Simulation summary

* Sc$_2$GeS (P3m1, #156): MACE-MPA-0 (machine-learned potential) bulk modulus B$_0$ 79 GPa